Computed values

## crystalline HfZrC$_{2}$ electrode on Al$_{2}$O$_{3}$, interfacial oxygen 7 nm⁻²
r2SCAN with HSE06 band edges results
remark: a learned potential made the glass; doubtful
hole barrier: 4.298 eV

## Ba$_{3}$P$_{2}$O$_{8}$ (0001)/InGaO$_{3}$ (0001) interface
r2SCAN+rVV10 results
work of separation: 0.25 J/m²
shortest distance across: 2.92 Å
interface dipole: 0.25 eV

## La2SiO5(10-1) (P21/c) covered by PrCuS2(001) (P21/c)
r2SCAN+rVV10 with HSE06 band edges results
remark: 4f levels left out
valence offset (film less substrate): 2.33 eV
conduction offset (film less substrate): -1.85 eV

## ZrSi$_{2}$ (010)/HoAuSn (110) interface
r2SCAN+rVV10 results
remark: this method failed a lab check: work of separation
work of separation: 2.53 J/m²

## Nb$_{3}$La electrode on ZrO$_{2}$
r2SCAN results
remark: a learned potential made the glass
work function of the parted electrode: 2.798 eV
unrelaxed work of separation: 2.935 J/m²

## Y$_{0.6}$Nb$_{0.4}$O$_{1.16}$N$_{0.5}$ in contact with GaN
r2SCAN with hybrid band edges results
remark: a learned potential made the glass
hole barrier: 0.026 eV

## Pm (0001)/InGaO$_{3}$ (0001) interface
r2SCAN+rVV10 with HSE06 band edges results
remark: this method failed a lab check: a barrier's change between two metals on one substrate; 4f levels left out
electron barrier: -0.47 eV
hole barrier: 3.77 eV

## LaAlO$_{3}$ (10$\bar{1}$4)/Pd (001) interface
r2SCAN+rVV10 with HSE06 band edges results
electron barrier: 2.22 eV